{"compound": "Ti5Ta3C4", "space_group": "R3m", "system": "Hf substituting for Ti (site 1 of 3), 1 in 20", "method": "HSE06", "substitution energy [eV]": 0.27}
{"compound": "Hg₃Cd₃S₅Te", "space_group": "#156", "system": "Ga substituting for Hg (Ga_Hg) (site 3 of 3), site fraction 1/9", "method": "r²SCAN", "lattice constant a [Å]": 4.260, "lattice constant c [Å]": 20.66, "mean distance from the doped site to its 4 nearest neighbours [Å]": 2.334, "change in volume per atom [%]": -0.517}